First-principles data

Compound; Case; Functional; Remark; Result
a-In-Ga-Zn-O (In:Ga:Zn = 5:1:6) containing an H_i defect; 162-atom sample no. 2; DFT-r2SCAN; "a learned potential made the glass; not checked against measurements; the RPA puts such levels lower in energy"; +1/-1 charge-state transition level measured downward from the CBM (each charge at its preferred site, non-hydride configurations excluded at -1) -1.00 eV
V_O in amorphous In-Ga-Zn-O (In:Ga:Zn = 1:3:6 at. ratio); 154-atom sample no. 5; HSE06 (relaxed in HSE06); "a learned potential made the glass; not checked against measurements; the RPA puts such levels lower in energy"; depth of the thermodynamic transition level ε(+2/0) below the CBM, using the most stable site for each charge 0.05 eV
one N atom replacing one O atom in amorphous In-Ga-Zn oxide (In:Ga:Zn atomic ratio 1:2:1); mean over sites; HISS; "a learned potential made the glass; not checked against measurements, and a related check on crystals missed; a single hole may be bound too weakly"; "(+1/0) level's depth below the conduction band minimum 1.62 eV; (0/−1) level's depth below the conduction band minimum 1.23 eV; (+1/0) level relative to the valence band maximum 2.04 eV; (0/−1) level relative to the valence band maximum 2.43 eV"
O_i in amorphous InGaZnO4 with a low mass density of 4.75 g/cm³; at a site where it rests at charge 0 as a peroxide ion, with O bonded to Ga at 1.91 Å, In at 2.21 Å, and O bonded to Zn at 2.06 Å, In at 2.22 Å; HSE06 (relaxed in HSE06); "a learned potential made the glass; not checked against measurements, and a related check on crystals missed; the RPA puts such levels lower in energy; one site in one model"; (0/−2) level's depth below the conduction band minimum 1.13 eV
nitrogen substituting for oxygen in amorphous indium zinc oxide with In:Zn = 1:3; at an O site originally bonded to Zn at 1.95 Å, Zn at 1.98 Å, Zn at 2.01 Å, In at 2.22 Å; HISS; "a learned potential made the glass; not checked against measurements, and a related check on crystals missed; one site in one model"; "(+1/−1) level's depth below the conduction band minimum 1.41 eV; (+1/−1) level relative to the valence band maximum 1.45 eV"
+2 charged peroxide defect (self-trapped holes) in amorphous indium gallium zinc oxide (In:Ga:Zn = 1:3:2); mean over sites at the top of the valence band; HISS; "a learned potential made the glass; not checked against measurements, and a related check on crystals missed"; "(+2/0) level's depth below the conduction band minimum 2.61 eV; (+2/0) level relative to the valence band maximum 1.16 eV"
substitutional C on the B site (C_B) in freestanding monolayer h-BN; -; r2SCAN+rVV10; "the conduction band edge is a weakly bound state; such values missed their lab check"; (+1/0) level's depth below the conduction band minimum 2.73 eV
interstitial O in amorphous Ga-Zn oxide (Ga:Zn = 2:1); at a site where it rests at charge 0 as a peroxide ion, with O bonded to Ga at 2.06 Å, Ga at 2.22 Å, and O bonded to Ga at 1.95 Å, Ga at 2.08 Å; DD-PBE0; "a learned potential made the glass; not checked against measurements, and a related check on crystals missed; one site in one model"; "(0/−2) level's depth below the conduction band minimum 1.99 eV; (0/−2) level relative to the valence band maximum 2.24 eV"
nitrogen substituting for oxygen in amorphous indium gallium oxide with In:Ga = 1:1; at an O site originally bonded to Ga at 1.88 Å, Ga at 1.93 Å, In at 2.17 Å; DFT-r2SCAN; "a learned potential made the glass; not checked against measurements, and a related check on crystals missed; a single hole may be bound too weakly; one site in one model"; "(+1/0) level's depth below the conduction band minimum 0.43 eV; (0/−1) level's depth below the conduction band minimum 0.59 eV; (+1/0) level relative to the valence band maximum 1.37 eV; (0/−1) level relative to the valence band maximum 1.21 eV"
a-In-Ga-Zn-O (In:Ga:Zn = 2:1:3) containing an O_i defect; at a site where it rests at charge 0 as a peroxide ion, with O bonded to Zn at 1.95 Å, Zn at 1.97 Å, Zn at 2.43 Å, and O bonded to Zn at 1.95 Å, In at 2.22 Å; HSE06 (relaxed in HSE06); "a learned potential made the glass; not checked against measurements, and a related check on crystals missed; one site in one model; a lower form of another sort isn't counted"; "(0/−1) level's depth below the conduction band minimum 0.03 eV; (−1/−2) level's depth below the conduction band minimum 1.45 eV; (0/−1) level relative to the valence band maximum 2.26 eV; (−1/−2) level relative to the valence band maximum 0.83 eV"
interstitial H in amorphous In-Ga-Zn oxide (In:Ga:Zn = 2:1:1); 171-atom sample no. 5; HISS; "a learned potential made the glass; not checked against measurements"; "+1/-1 charge-state transition level measured downward from the CBM (each charge at its preferred site, non-hydride configurations excluded at -1) -0.71 eV; depth of the thermodynamic transition level ε(+1/-1) below the CBM, using the most stable site for each charge -0.49 eV"
interstitial H in amorphous In-Ga oxide (In:Ga = 1:5); 180-atom sample no. 4; DD-PBE0; "a learned potential made the glass; not checked against measurements"; "+1/-1 charge-state transition level measured downward from the CBM (each charge at its preferred site, non-hydride configurations excluded at -1) 0.22 eV; depth of the thermodynamic transition level ε(+1/-1) below the CBM, using the most stable site for each charge 0.29 eV"